Simulation summary

r2SCAN, with a core hole run on Sc3ZrGaSi2Te [Cmcm], element: Sc finished: mean Sc 2p3/2 BE (with core hole) = 398.53 eV, span of 2p3/2 XPS binding energies over all scandium sites = 0.48 eV